First-principles data

ZrB2 (P6/mmm), F migration by the interstitial mechanism, in the fastest direction, within the (001) plane / RPBE + harmonic transition-state theory on rescaled r2SCAN geometries and vibrations (remark: not checked against measurements; most of the impurity would be trapped at vacancies, so a measured diffusivity would be lower) / log10 of the diffusivity in m²/s (100 °C) -22.0 / log10 of the diffusivity in m²/s (400 °C) -15.1 / log10 of the diffusivity in m²/s (800 °C) -11.8 / activation energy of diffusion (Arrhenius slope at 400 °C) 1.16 eV / log10 of the diffusion prefactor D0 in m²/s (400 °C) -6.4
inward diffusion of H at the Si-terminated hexagonal MoSi2(10-11) surface, the most weakly bound atom of an adsorbed layer of 9.8 H atoms/nm² (7 per cell), with the others left on the surface, from its most stable site up to 2.15 Å deep to that 2.15 to 4.3 Å deep / r2SCAN+rVV10 on rescaled rev-vdW-DF2 geometries (remark: not checked against measurements) / overall barrier (without zero-point energy) 0.56 eV
gaseous Ru(PF3)4, name: tetrakis(trifluorophosphine)ruthenium / binary-encounter-Bethe (BEB) theory on G0W0 levels//ωB97X-D3(BJ) (remark: not checked against measurements) / peak total electron-impact ionization cross section 29.3 Å² / electron energy at the peak of the ionization cross section 104 eV
antipolar Pbca-HfO2 with 6.25% of the host cations replaced by titanium, polar-phase (001) in-plane lattice, ε_∥ = +2%, this phase in its lowest-energy epitaxial orientation, single quasirandom Hf30Ti2O64 supercell / r²SCAN (remark: not checked against measurements) / energy relative to the polar Pca21 film -8.3 meV per formula unit
gaseous AsMe2(NEtMe), name: (ethylmethylamino)dimethylarsine / ωB97X-D3(BJ) / shortest As-C distance (center to ligand) 1.952 Å / longest As-C distance (center to ligand) 1.962 Å / As-N distance 1.847 Å / C-As-C angle 96 degrees / smallest C-As-N angle 99 degrees / largest C-As-N angle 102 degrees
amorphous indium gallium zinc oxide with an atomic ratio of In:Ga:Zn = 1:4:1, O atom (bonded to 3 Ga; 3.87 Å from the defect) at interstitial H (charge -1; as a hydroxyl; nearest metals Ga at 2.4 Å, Ga at 2.7 Å, In at 2.8 Å, In at 3.0 Å and Ga at 3.1 Å) / LAK on r2SCAN geometries (remark: such values missed their lab check; a learned potential made the glass; metals trap two of the electrons, and in HSE06 such forms are almost never as stable as charge +1) / quadrupole coupling C_Q of ¹⁷O 4.59 MHz
a single Pd adatom on TiN(111), with a full layer of O in the places of the next N / RPBE (remark: the same calculation in r2SCAN+rVV10 missed its lab check on metal adatoms; an idealized termination) / adsorption energy from the free atom (negative if bound) -0.852 eV
the gas-phase protolysis Mo(N(CH3)2)4 + HI → Mo(N(CH3)2)3I + HN(CH3)2 / PBE0-D3(BJ)//ωB97X-D3(BJ) (remark: the same calculation in ωB97M-V missed its lab check on transition metals' reaction enthalpies) / reaction enthalpy at 298 K -76.5 kJ/mol
heavily sulfur-doped GaP (F-43m, 1.5×10²¹ dopant atoms/cm³ on 6.25% of the phosphorus sites), periodic neutral impurities, r2SCAN lattice of the undoped host, spin-orbit coupling neglected / HSE06 on r2SCAN geometries (remark: this method missed its lab check; the sampled k-points may miss some valleys) / Fermi level above the valence band edge 2.590 eV / optical effective mass of the electrons 0.414 m_e / unscreened plasma energy 2.27 eV
amorphous indium gallium zinc oxide with an atomic ratio of In:Ga:Zn = 3:2:1, O atom (bonded to 2 In, 1 Ga and 1 Zn; 3.47 Å from the defect) at an O vacancy holding one H (charge -1; as H on metal; the missing O was bonded to 2 In, 1 Ga and 1 Zn; nearest metals Ga at 1.9 Å, Zn at 2.1 Å, In at 2.2 Å, In at 2.4 Å and In at 3.6 Å) / HSE06 on r2SCAN geometries (remark: such values missed their lab check; a learned potential made the glass; it may ionize in a larger cell; metals trap two of the electrons, and in HSE06 such forms are almost never as stable as charge +1) / quadrupole coupling C_Q of ¹⁷O 2.46 MHz
4H-SiC(0001) passivated with one OH group per surface silicon, band of the bend of OH bonded to Si (mixed with the Si-O stretch of OH bonded to Si; the lower in wavenumber of 2 such; one mode per cell) at the reacting site after the step O-H* + SiMe3(NMe2) → O-SiMe3* + HNMe2, 1.0 nm² per periodic cell / r2SCAN+rVV10 (remark: an idealized termination; the product may have lower forms) / harmonic wavenumber 934 cm-1
a bilayer of WSSe (S-W-Se from the bottom) on WSSe (Se-W-S from the bottom) in AbA BcB stacking, under a vertical pressure of 4 GPa, sites lettered from the bottom, anions in capitals / HSE06 on r2SCAN+rVV10 geometries (remark: not checked against measurements) / valence band maximum relative to the vacuum above (at Γ) -4.705 eV / share of the valence band maximum on layer 1 from the bottom 46 % / share of the valence band maximum on layer 2 from the bottom 54 % / conduction band minimum relative to the vacuum above (at K) -3.428 eV / share of the conduction band minimum on layer 1 from the bottom 100 % / share of the conduction band minimum on layer 2 from the bottom 0.00 %
2H-MoTe2 (P63/mmc) with Ge on 2.08% of the Te sites (5.4×10²⁰ cm⁻³), bulk layered crystal, periodic array of neutral dopants, at the undoped r2SCAN+rVV10 lattice, no spin-orbit coupling / LAK on r2SCAN+rVV10 geometries (remark: not checked against measurements) / energy of the conduction valley at K relative to the band edge (undoped host) 0.172 eV / change on doping in the energy of the conduction valley at K relative to the band edge -0.002 eV / depth of the valence valley at K below the valence band edge (undoped host) 0.025 eV / change on doping in the depth of the valence valley at K below the valence band edge 0.002 eV
TiB2 (P6/mmm), diffusion of interstitial germanium / r²SCAN (remark: not checked against measurements; may not be converged with the cell's size) / solution energy at the highest saddle (against bulk Ge) 13.55 eV
In2O3 in the amorphous phase, O atom (neighbours In at 2.08 Å (which has 5 O), In at 2.12 Å (3 O), In at 2.15 Å (6 O); 2.79 Å from the defect) at an O vacancy (charge 0; the missing O was bonded to 3 In; nearest metals In at 1.8 Å, In at 2.0 Å, In at 2.6 Å, In at 3.5 Å and In at 3.8 Å) / r2SCAN with a full core hole (remark: such values missed their lab check; a learned potential made the glass; the structure isn't a minimum in HSE06) / shift of the onset of the O K-edge absorption (relative to the same atom without the defect) -0.38 eV / shift of the centroid of the O K-edge absorption (relative to the same atom without the defect) 0.14 eV
amorphous In-Ga oxide (In:Ga = 1:2), O atom (bonded to 2 In and 1 Ga; 2.84 Å from the defect) at an O vacancy holding two H (charge +2; as one H on metal and a hydroxyl; the missing O was bonded to 2 In and 1 Ga; nearest metals Ga at 1.9 Å, In at 2.3 Å, In at 2.4 Å, In at 3.4 Å and Ga at 3.5 Å) / r²SCAN (remark: such values missed their lab check; a learned potential made the glass; includes a lasting rearrangement of the glass) / quadrupole coupling C_Q of ¹⁷O 5.54 MHz / field-gradient asymmetry η 0.60